compound  system  functional  remark  result
amorphous In-Ga-O with In:Ga = 1:2  O atom (of a hydroxyl; neighbours In at 2.17 Å (which has 5 O), In at 2.23 Å (6 O); H at 0.991 Å; 0.99 Å from the defect) at interstitial H (charge -1; as a hydroxyl; nearest metals In at 2.6 Å, In at 2.8 Å, Ga at 2.9 Å, Ga at 3.0 Å and Ga at 3.4 Å)  LAK ΔSCF on r²SCAN geometries  a learned potential made the glass; metals trap two of the electrons, and in HSE06 such forms are almost never as stable as charge +1; without the cell's charged background, about 0.2 eV higher per unit of positive charge  XPS chemical shift ΔEb of the O 1s level relative to its mean in the defect-free film 0.30 eV
H2O + In(OH)2(NHIn(OH)2(H2O))(H2O) → In(OH)2(NH2)(H2O) + In(OH)3(H2O) in aqueous solution  undissociated molecules at 1 mol/L in pure water, no explicit solvent  ωB97M-V/C-PCM//B3LYP-D4  checked against only a few measurements  ΔG_rxn at 25 °C -0.1 kJ/mol